{"formula": "intermetallic NbNi(100) slab", "sg": "No. 227", "case": "nonmagnetic calculation", "xc": "r2SCAN", "work function φ [eV]": 4.5}
{"formula": "BaPd5Sb4", "sg": "C2/m", "case": "(11-1) surface", "xc": "r2SCAN", "work function φ [eV]": 3.7}
{"formula": "yttrium indium silicide Y₂InSi₂", "sg": "No. 127", "case": "(310) surface", "xc": "r2SCAN", "work function φ [eV]": 3.5}
{"formula": "yttrium nickel zinc silicide YNiZnSi₂", "sg": "No. 119", "case": "(112) surface, nonmagnetic calculation", "xc": "PBEsol", "work function φ [eV]": 4.5}
{"formula": "intermetallic CaIn₄Pb₄(100) slab", "sg": "No. 139", "xc": "r2SCAN", "work function φ [eV]": 3.8}
{"formula": "zirconium nickel aluminum silicide ZrNi₂Al₄Si", "sg": "No. 139", "case": "(116) surface, nonmagnetic calculation", "xc": "r²SCAN+rVV10", "work function φ [eV]": 4.3}
{"formula": "cobalt nickel boride CoNiB", "sg": "No. 69", "case": "(011) surface", "xc": "r2SCAN", "work function φ [eV]": 4.7}
{"formula": "titanium niobium boride Ti₂Nb₆B", "sg": "No. 63", "case": "(111) surface", "xc": "PBEsol", "work function φ [eV]": 4.5}
{"formula": "AgAlSi₂As₂P₂(110) slab", "sg": "No. 81", "xc": "r2SCAN", "work function φ [eV]": 5.2}
{"formula": "CuAl2-type Ta₂Ni(332) slab", "case": "nonmagnetic calculation", "xc": "r2SCAN", "work function φ [eV]": 4.3}
{"formula": "Mg₆CBi₂(331) slab", "sg": "No. 225", "xc": "r2SCAN", "work function φ [eV]": 3.3}
{"formula": "L10 MgIn(100) slab", "xc": "r2SCAN", "work function φ [eV]": 3.9}
{"formula": "silver oxide AgO", "sg": "No. 15", "case": "(110) surface", "xc": "PBEsol", "work function φ [eV]": 5.8}
{"formula": "scandium niobium boride Sc₂NbB₅", "sg": "No. 63", "case": "(170) surface", "xc": "r2SCAN", "work function φ [eV]": 3.8}
{"formula": "bismuth rhodium oxide Bi₃Rh₃O₁₁", "sg": "No. 201", "case": "(111) surface", "xc": "r2SCAN", "work function φ [eV]": 5.2}
{"formula": "intermetallic TiZn₂In(221) slab", "sg": "No. 123", "xc": "r2SCAN", "work function φ [eV]": 4.3}
{"formula": "intermetallic PtBe₂(101) slab", "sg": "No. 139", "xc": "r2SCAN", "work function φ [eV]": 4.5}
{"formula": "YSi2", "sg": "P6/mmm", "case": "(11-22) surface", "lab value": "YSi2 (phase not stated): work function 3 eV", "xc": "r2SCAN", "work function φ [eV]": 3.9}
{"formula": "intermetallic CaPt₂Be₂(101) slab", "sg": "No. 139", "xc": "r2SCAN", "work function φ [eV]": 2.7}
{"formula": "thulium iron silicide TmFe₄Si₂", "sg": "No. 58", "case": "(121) surface", "xc": "r2SCAN", "work function φ [eV]": 4.2}
{"formula": "intermetallic Fe₃Cu(111) slab", "sg": "No. 225", "xc": "r2SCAN", "work function φ [eV]": 4.3}
{"formula": "tantalum carbide TaC", "sg": "No. 194", "case": "(101̄0) surface", "lab value": "TaC (Fm-3m): work function 3.93 eV (298 K)", "xc": "r2SCAN", "work function φ [eV]": 3.8}
{"formula": "technetium carbide Tc₄C", "sg": "No. 166", "case": "(101̄7) surface", "xc": "r2SCAN", "work function φ [eV]": 4.8}
{"formula": "intermetallic Zr₆RuOs₂(110) slab", "sg": "No. 139", "xc": "r2SCAN", "work function φ [eV]": 3.9}